First-principles data

crystal	space group	functional	optical absorption edge at 10 μm⁻¹ (direct transitions only) [eV]
K3U2VTe6	C2/m, No. 12	r²SCAN+rVV10 shifted to the HSE06 gap	0.81
La2MnN3	Immm, No. 71	r²SCAN shifted to the HSE06 gap	1.23
Pb2NiPaS5	Cmc2_1, No. 36	r²SCAN shifted to the HSE06 gap	1.82
ZnMnO(PO4)	C2/c, No. 15	r²SCAN+U shifted to the HSE06 gap	4.26
Ag2HfTe3	P2_1/m, No. 11	r²SCAN+rVV10 shifted to the HSE06 gap	1.88
Cr2SeSBr2	Pmm2	r²SCAN+rVV10 shifted to the HSE06 gap	1.78
CsLiPuO3	P2_1/m, No. 11	r²SCAN shifted to the HSE06 gap	3.39
Li2NbBr6	R-3, No. 148	r²SCAN+rVV10 shifted to the HSE06 gap	3.34
CrSAt	Pmmn, No. 59	r²SCAN+rVV10 shifted to the HSE06 gap	1.87
C12H10Br2O3	P-1	r²SCAN+rVV10 shifted to the HSE06 gap	4.86
HgPoCl	C2/m, No. 12	r²SCAN+rVV10 shifted to the HSE06 gap	1.40
K2Na2IrO4	P21/c	r²SCAN shifted to the HSE06 gap	3.01